{"formula": "GaAlBAs3", "sg": "C2221", "xc": "DFT-PBE", "mh* (harmonic average over directions) [m0]": 0.188}
{"formula": "BrCa2Cl5Rb2", "sg": "Cmmm, No. 65", "xc": "LDA (VWN)", "remark": "doubtful", "mh* (harmonic average over directions) [m0]": 1.546}
{"formula": "ScInYN3", "sg": "C2/m", "xc": "DFT (LDA)", "remark": "doubtful", "mh* (harmonic average over directions) [m0]": 0.389}
{"formula": "InB3N4", "sg": "P-43m", "xc": "DFT-PBE", "mh* (harmonic average over directions) [m0]": 0.968, "G_VRH [GPa]": 140.6, "Young's modulus E in the Hill approximation [GPa]": 357.4, "second-order elastic constant C11 [GPa]": 438.1, "second-order elastic constant C12 [GPa]": 170.9}
{"formula": "La2O2Se", "sg": "P-3m1", "xc": "DFT (LDA)", "mh* (harmonic average over directions) [m0]": 0.961}
{"formula": "γ-Li3O4P", "xc": "DFT (r2SCAN)", "remark": "doubtful", "mh* (harmonic average over directions) [m0]": 3.915}
{"formula": "CaO3Ti", "sg": "Pm-3m, No. 221", "case": "on the lattice of PbTiO3", "xc": "DFT (r2SCAN)", "remark": "doubtful", "mh* (harmonic average over directions) [m0]": 1.216}
{"formula": "MgO6Sr2W", "sg": "Fm-3m, No. 225", "case": "at 2 GPa", "xc": "DFT (LDA)", "remark": "doubtful", "mh* (harmonic average over directions) [m0]": 1.325}
{"formula": "O6Pb2SnZr", "sg": "P4mm, No. 99", "case": "-2.4% uniaxial strain along [001]", "xc": "DFT-PBE", "mh* (harmonic average over directions) [m0]": 0.680}
{"formula": "MoS4Se2W2", "case": "nanosheet, +2% biaxial strain in its plane", "xc": "DFT-PBEsol", "mh* (harmonic average over directions) [m0]": 2.367, "strain energy [meV/atom]": 11.48, "mean in-plane stress (σxx + σyy)/2 (negative in compression) [N/m]": 3.133}
{"formula": "AlBN2", "sg": "P-3m1, No. 164", "case": "at 4.5 GPa", "xc": "revPBE+D3(BJ)", "mh* (harmonic average over directions) [m0]": 2.255}
{"formula": "Ba2InO6Ta", "sg": "P4/mmm, No. 123", "xc": "revPBE", "remark": "doubtful", "mh* (harmonic average over directions) [m0]": 0.652}